First-principles data

RPBE predicts that Au_2 on NH-terminated TiN(111), NH filling every site of the next N layer (lowest-energy geometry found, no chemical reaction with the support) (remark: the same calculation in r2SCAN+rVV10 missed its lab check; an idealized termination) has an E_b/n relative to isolated adatoms (positive = attractive) of 0.20 eV, an E_(N−1) + E_1 − E_N (adsorbed clusters and isolated adatom) of 0.39 eV, an energy per atom above the bulk-metal reference of 1.13 eV and a binding energy per atom relative to free atoms (positive = bound) of 1.33 eV.

r2SCAN+rVV10 predicts that Ir_3 supported on Si(100)(2×1)-H, two H per dimer (one on each dimer atom) (lowest-energy configuration found, surface reaction allowed) (remark: this method missed its lab check; may include a change of the surface itself; it reacts with the surface, and a lower structure may well be missing) has an E_b/n relative to isolated adatoms (positive = attractive) of 0.63 eV, an energy per atom above the bulk-metal reference of 1.17 eV and a binding energy per atom relative to free atoms (positive = bound) of 6.41 eV.

DFT-PBEsol gives a 3-atom In cluster on α-cristobalite SiO2(101) with 4.9 F per nm² (lowest form found, unreacted with the surface) (remark: the same calculation in r2SCAN+rVV10 missed its lab check; rests on an intact structure that is metastable against reacting with the surface) an E_b/n relative to isolated adatoms (positive = attractive) of 0.99 eV, an E_(N−1) + E_1 − E_N (adsorbed clusters and isolated adatom) of 1.67 eV and a binding energy per atom relative to free atoms (positive = bound) of 1.16 eV.